Simulation summary

| formula | system | functional | remark | infrared intensity (per cell, field normal to the surface) [km/mol] |
|---|---|---|---|---|
| clean Si(111)-2×2 with adatoms | band of the Si-B stretch of BH2 bonded to Si (mixed with the motion of the slab's own bonds; one mode per cell) at the reacting site after the step BH3(g) → BH2* + H* (at an adatom and the nearest rest atom (bare Si and bare Si)), cell covering 1.5 square nanometres | r2SCAN+rVV10 | not checked against measurements; this method's intensities are noisy on Si and Ge, and weak ones by twofold or more; the product may have lower forms | 1.3 |